Simulation summary

| Compound | Symmetry | Case | Theory | Result |
|---|---|---|---|---|
| Ti3PdNi2 (101) surface | P4/mmm | 10.8 Å film | EAM (force field) | specific surface energy 1.70 J/m^2 |
| FePtCu2 | I-4m2 | Pt-site Zn, 1 in 8 | DFT (r2SCAN) | substitutional energy 1.05 eV |
| Zn3CoTe4O12 | P-1 | - | N12 | formation energy per atom -1.11 eV atom⁻¹ |
| spinel CdIn2O4 | Fd-3m | Bi substituting for In, 1 in 8 | AK13 | computed width of the largest electronic gap close to EF 1.501 eV; computed highest occupied to lowest unoccupied eigenvalue gap 1.501 eV |
| HfTaC2 | R-3m | Ta-site Nb, 1 in 7 | PET-OMAD-S (machine-learned potential) | substitutional energy 0.17 eV |
| Ga4N2PAs (010) surface | Cm | 3.5 Å film | DFT (r2SCAN) | specific surface energy 0.21 J/m^2 |
| Ga2NAs | R3m | - | DFT (r2SCAN) | near-Fermi-level density of states (DOS, window half-width ≈ 0.2 eV) 0.109 states/eV per atom |
| InAl3P2As2 | P3m1 | neutral Al-on-In antisite, 72-atom cell | PBEsol0 | computed width of the largest electronic gap close to EF 2.950 eV; computed highest occupied to lowest unoccupied eigenvalue gap 2.950 eV |